Calculated properties

| Crystal | Space group | Method | Result |
|---|---|---|---|
| C4BiSbO6 | Cm | HSE06+D3 | max. Γ phonon freq. (computed cell) 1883 cm^-1; ΔE_mix vs. C2/m C2BiO3 and C2/m C2SbO3 2.604 meV atom⁻¹ |
| titanium dioxide (TiO2) | Fd-3m | r2SCAN+D3(BJ) | max. Γ phonon freq. (computed cell) 1015 cm^-1 |
| BSeCl | Amm2 | SevenNet-l3i5+D3(BJ) (machine-learned potential) | max. Γ phonon freq. (computed cell) 1008 cm^-1 |
| Ca4ClF3At4 | I-42m | HSE06+D3 | max. Γ phonon freq. (computed cell) 313.6 cm^-1 |
| Rb2Ca2AsSb | P4mm | PBEsol | max. Γ phonon freq. (computed cell) 237.0 cm^-1 |
| ordered GaAs0.5P0.5 | Cmmm | GFN1-xTB (tight binding) | max. Γ phonon freq. (computed cell) 330.0 cm^-1; ΔE_mix vs. P42/mnm GaAs and P42/mnm GaP -18.90 meV atom⁻¹ |
| Cs2MgI4 | I4/mmm | r2SCAN | max. Γ phonon freq. (computed cell) 174.7 cm^-1 |
| NaLi3Be2Te3S | Cm | PET-MAD-S 1.6 (machine-learned potential) | max. Γ phonon freq. (computed cell) 547.3 cm^-1 |
| TlGaO2Cl2 | C2/c | r2SCAN+D3(BJ) | max. Γ phonon freq. (computed cell) 687.7 cm^-1; ΔE_mix vs. Pmmn TlOCl and Pmmn GaOCl 16.25 meV atom⁻¹ |
| ordered Mg0.25Hg0.75Te | P-43m | LDA | max. Γ phonon freq. (computed cell) 249.5 cm^-1; ΔE_mix vs. F-43m HgTe and F-43m MgTe 12.40 meV atom⁻¹ |
| ordered Ba0.5Ca0.5Te | P4/mmm | r2SCAN+D3(BJ) | max. Γ phonon freq. (computed cell) 138.9 cm^-1 |
| CrB-type YCo | Cmcm | MACE-MPA-0 (machine-learned potential) | max. Γ phonon freq. (computed cell) 311.7 cm^-1 |